Computed values

Calculations on NaCoNbSe3 in P21/m with DFT (r2SCAN) yield an avg. Bader charge (Na) of 0.87 e, an avg. Bader charge (Co) of 0.35 e, an avg. Bader charge (Nb) of 1.61 e and an avg. Bader charge (Se) of -0.94 e.

With r2SCAN+rVV10, we obtain for Sr2GeS4 in Pnma an avg. Bader charge (Sr) of 1.57 e, an avg. Bader charge (Ge) of 1.46 e and an avg. Bader charge (S) of -1.15 e.

Calculations on Au1 Ga1 Y1 in Imm2 with DFT (r2SCAN) yield an avg. Bader charge (Y) of 1.76 e, an avg. Bader charge (Au) of -1.48 e and an avg. Bader charge (Ga) of -0.28 e.

With DFT (r2SCAN), we obtain for Cu1 Fe1 Ni6 in P-6m2 an avg. Bader charge (Fe) of 0.49 e, an avg. Bader charge (Ni) of -0.09 e and an avg. Bader charge (Cu) of 0.06 e.

Calculations on Ag2 Cu1 O12 P4 in C2/c with r2SCAN+U yield an avg. Bader charge (Ag) of 0.77 e, an avg. Bader charge (Cu) of 1.37 e, an avg. Bader charge (P) of 3.87 e and an avg. Bader charge (O) of -1.53 e.

Calculations on Ga1 Ge1 Mo1 in Fdd2 with DFT (r2SCAN) yield an avg. Bader charge (Mo) of 0.31 e, an avg. Bader charge (Ga) of 0.06 e and an avg. Bader charge (Ge) of -0.37 e.

With r2SCAN+U, we obtain for Ba2 Co1 O6 Ru1 in C2/m an avg. Bader charge (Ba) of 1.62 e, an avg. Bader charge (Co) of 1.58 e, an avg. Bader charge (Ru) of 2.03 e and an avg. Bader charge (O) of -1.14 e.

With r2SCAN+rVV10, we obtain for Ba1 Co1 P1 Zn1 in P4/nmm an avg. Bader charge (Ba) of 1.15 e, an avg. Bader charge (Co) of 0.12 e, an avg. Bader charge (Zn) of -0.37 e and an avg. Bader charge (P) of -0.90 e.

With DFT (r2SCAN), we obtain for Cl2 F1 N3 Sr6 in P-3m1 an avg. Bader charge (Sr) of 1.44 e, an avg. Bader charge (N) of -2.01 e, an avg. Bader charge (Cl) of -0.87 e and an avg. Bader charge (F) of -0.91 e.

With r2SCAN+rVV10, we obtain for Bi1 Cd1 I1 Sr1 in R-3m an avg. Bader charge (Sr) of 1.48 e, an avg. Bader charge (Cd) of 0.31 e, an avg. Bader charge (Bi) of -1.01 e and an avg. Bader charge (I) of -0.78 e.

Calculations on Ga4 Sc1 Y1 in Immm with DFT (r2SCAN) yield an avg. Bader charge (Y) of 1.63 e, an avg. Bader charge (Sc) of 1.54 e and an avg. Bader charge (Ga) of -0.79 e.

With DFT (r2SCAN), we obtain for Cs2KRuOF5 in I4mm an avg. Bader charge (Cs) of 0.92 e, an avg. Bader charge (K) of 0.89 e, an avg. Bader charge (Ru) of 1.97 e, an avg. Bader charge (O) of -0.92 e and an avg. Bader charge (F) of -0.75 e.